Calculated properties

Compound & System & Theory & Remark & Change on doping in the vacuum-level step (polarization's positive face minus polarization's negative face) [eV] \\
\hline
polar o-phase (Pca21) HfO$_{2}$ (111) film with 6 layers of metal ions and vacuum on both sides & polar axis c, with 1 × (OH⁻ added on the positive face and H⁺ added on the negative face), doped with 2 Y for Hf and 1 O vacancy per 45 Å² cell, dopants in the middle layers & r²SCAN on r²SCAN+rVV10 geometries & not checked against measurements; sensitive to the arrangement of H; its sign can depend on which middle layer the dopants took & 0.02 \\
polar o-phase (Pca21) HfO$_{2}$ (111) film with 6 layers of metal ions and vacuum on both sides & polar axis c, 1×2 cell, with 2 × (OH⁻ added on the positive face and H⁺ added on the negative face), doped with 2 Al for Hf and 1 O vacancy per 90 Å² cell, dopants in the middle layers & PBEsol on r²SCAN+rVV10 geometries & not checked against measurements; sensitive to the arrangement of H; its sign can depend on which middle layer the dopants took & 0.07 \\